DFT (PBE) predicts that Mg2EuSb2 (P-3m1, #164) (in the CaMg2Sb2 lattice) (remark: doubtful) has an average DOS within approximately ±0.2 eV of the Fermi level of 0.374 states/eV per atom and a spin polarization near E_F of 90.21 %.
DFT (PBE) predicts that CoRuNi2Ge4 (Pm) (-1.2% uniaxial strain along [010]) has an average DOS within approximately ±0.2 eV of the Fermi level of 0.423 states/eV per atom.
r²SCAN+D3(BJ) gives ZrTaSnSe6 (P3m1) (+1% uniaxial strain along [11-20], other dimensions held) an average DOS within approximately ±0.2 eV of the Fermi level of 0.295 states/eV per atom, a strain energy E_s of 0.887 meV/atom and a uniaxial tensile stress (negative in compression) of 1.193 GPa.
DFT (PBEsol) gives MnZn2Si (Fm-3m, #225) (at 12 GPa) (remark: doubtful) an average DOS within approximately ±0.2 eV of the Fermi level of 0.822 states/eV per atom and an average Fermi velocity of 4.261 10⁵ m/s.
MS2 predicts that NbHfN2 (I4_1/amd, #141) has an average DOS within approximately ±0.2 eV of the Fermi level of 0.444 states/eV per atom.
revPBE predicts that ScV3As5 (P-62m) (at 6 GPa) has an average DOS within approximately ±0.2 eV of the Fermi level of 0.668 states/eV per atom, a spin polarization near E_F of 30.48 % and a highest spin magnetic moment among all atomic sites of 0.859 Bohr magnetons.
revPBE gives Fe2Ni2Co (I4/mmm, #139) an average DOS within approximately ±0.2 eV of the Fermi level of 0.653 states/eV per atom, a spin polarization near E_F of -53.13 % and a highest spin magnetic moment among all atomic sites of 2.856 Bohr magnetons.
DFT (PBEsol) gives orthorhombic iridium monosilicide (at 10 GPa) an average DOS within approximately ±0.2 eV of the Fermi level of 0.362 states/eV per atom.